At the GGA-PBEsol level, CaLaSi2 (Cmcm) shows a θ_D from elastic constants of 369.1 K.